Calculated properties

* ZrSi (Cmcm), additional atom of zirconium, having taken the site of one Si, which it pushed off: RPBE + defect scattering theory (remark: not checked against measurements; may not be converged with the cell's size; less reliable, as a host atom has left its site) orientationally averaged specific residual resistivity (dilute limit) 73.2 μΩ cm per at.%
* bare Ir(111), band of the antisymmetric deformation of CH3 bonded to O (2 modes per cell) at the reacting site before the step OMe* + H* → MeOH (earlier: MeOH dissociates at a bond to H), 1.0 nm² cell: rev-vdW-DF2 (remark: such values missed their lab check in r2SCAN+rVV10) mean harmonic wavenumber weighted by IR intensity 1363 1/cm
* antipolar orthorhombic (Pbca) Hf0.5Zr0.5O2 with La on 6.25% of the cation sites, Gd on 6.25% of the cation sites and compensating vacancies on 3.12% of the O sites, stress-free, one quasi-random Hf14Zr14La2Gd2O62 cell: DFT (LDA) (remark: not checked against measurements; 4f levels left out) calculated energy band gap (counting any defect levels) 3.67 eV
* corundum (Al₂O₃), chlorine–zirconium complex (Cl(O)–Zr(Al)), charge +1, spin 1/2, about C1 symmetry: DD-PBE0 on HSE06 geometries integrated spin density summed over all Al sites 0.04 electrons, integrated spin density summed over all Cl sites 0.04 electrons, integrated spin density summed over all O sites 0.23 electrons, integrated spin density summed over all Zr sites 0.69 electrons
* alpha-quartz SiO₂ (P3₂21), gallium–sulfur complex (Ga(Si)–S(O)), charge 0, spin 1/2, about C1 symmetry, nucleus: O with 2 Si at 1.61 to 1.62 Å, 3.07 Å from the atom with the most spin: DFT-HSE06 ¹⁷O A-tensor eigenvalue of smallest magnitude -2.07 MHz, oxygen-17 hyperfine interaction tensor eigenvalue with the middle absolute value -2.09 MHz, ¹⁷O principal hyperfine coupling constant (largest in magnitude) -6.79 MHz, core correction A1c to the ¹⁷O Fermi-contact hyperfine coupling 1.03 MHz
* zincite (ZnO), lithium–vacancy complex (Li(Zn)–V(O)), charge 0, spin 1/2, about Cs symmetry, nucleus: O with 4 Zn at 1.94 to 1.99 Å, 1.94 Å from the atom with the most spin, mean of 2 alike, the lower in isotropic coupling's size of 2 such: DFT-HSE06 (remark: this charge is never the stable one) ¹⁷O A-tensor eigenvalue of smallest magnitude -13.2 MHz, oxygen-17 hyperfine interaction tensor eigenvalue with the middle absolute value -13.2 MHz, ¹⁷O principal hyperfine coupling constant (largest in magnitude) -23.3 MHz, core correction A1c to the ¹⁷O Fermi-contact hyperfine coupling 2.46 MHz
* S bulk diffusion in Mo (bcc): DFT-PBEsol (remark: the same calculation in r2SCAN missed its lab check) relative stability of substitutional S (energy above the lowest-energy S state there) 0.00 eV, ΔE of the S interstitial or interstitialcy vs. the most stable S configuration there 2.84 eV
* initially bare tetragonal SrTiO3(001), TiO2-ended, after replacing 5.0 O per nm² by 2 Br each, 1.21 nm² cell: r²SCAN+rVV10 (remark: a rebuilt layer, which a real surface needn't reach) mean Bader charge before the modification, lifted surface Sr bonded to 5 Br of the added atoms 1.62 e, ⟨q_Bader⟩ after modification, lifted surface Sr bonded to 5 added Br 1.62 e, average pre-modification Sr–O bond distance over the unbroken backbonds of lifted surface Sr coordinated to 5 added Br 2.656 Å, mean d(Sr–O) of intact back bonds after modification (lifted surface Sr bearing 5 added Br) 2.580 Å